Se atom adsorbed on the surface of a freestanding 1T-HfSe₂ monolayer | HSE06 hybrid DFT (remark: the carrier is lower when delocalised; one charge is never the lowest in HSE06 (negative U); such values missed their lab check) | charge-state transition level (+/2+) referenced to the VBM: -0.15 eV | charge-state transition level (+/2+) under the CBM: 1.51 eV | ε(+2/+1) vs. vacuum: -6.29 eV | charge-state transition level (0/+) referenced to the VBM: -0.37 eV | charge-state transition level (0/+) under the CBM: 1.73 eV | ε(+1/0) vs. vacuum: -6.51 eV